DFT results

Compound; Space group; Theory; Result
RbNpVCl6; P-31c; r2SCAN+U+rVV10 shifted to the HSE06 gap; "real part of the refractive index at 589 nm with the electric field perpendicular to c 1.70; index of refraction for c-polarized light (589 nm) 1.65"
orthorhombic In₂WO₆; Pnnm; r2SCAN shifted to the HSE06 gap; "refractive index at 589 nm for light polarized along a 2.09; RI at 589 nm (along b) 2.31; index of refraction for c-polarized light (589 nm) 2.17"
orthorhombic CsBi₃Se₅; Pnma; r2SCAN shifted to the HSE06 gap + spin-orbit coupling; "refractive index at 589 nm for light polarized along a 4.22; RI at 589 nm (along b) 4.57; index of refraction for c-polarized light (589 nm) 4.79"
triclinic CoTi(PO₄)₂; P1̄; r2SCAN+U shifted to the HSE06 gap; "589 nm refractive index along an indicatrix axis inclined at 35° to a 1.89; n (λ = 589 nm, E at 12° to b) 1.90; refractive index (589 nm, 34° from c) 1.97"
triclinic FrSbO(OH)₄; P1̄; r2SCAN shifted to the HSE06 gap; "589 nm refractive index along an indicatrix axis inclined at 19° to a 1.65; refractive index at 589 nm nearly normal to the ac plane 1.66; refractive index (589 nm, 9° from c) 1.67"
triclinic Ba₂GdGaS₅; P1̄; r2SCAN+rVV10 shifted to the HSE06 gap; "refractive index (589 nm, 54° from c) 2.34; 589 nm refractive index along an indicatrix axis inclined at 38° to a 2.35; RI at 589 nm (along b) 2.40"
monoclinic Cr₂VS₄; Cm; r2SCAN shifted to the HSE06 gap; "refractive index (589 nm, 41° from c) 2.67; n (λ = 589 nm, E at 42° to b) 2.75; n(589 nm) nearly ⊥ bc 3.12"
monoclinic RbTaOBr₄; C2; r2SCAN+rVV10 shifted to the HSE06 gap; "RI at 589 nm (along b) 2.04; index of refraction at 589 nm almost perpendicular to the ab-plane 2.19; 589 nm refractive index along an indicatrix axis inclined at 3° to a 2.24"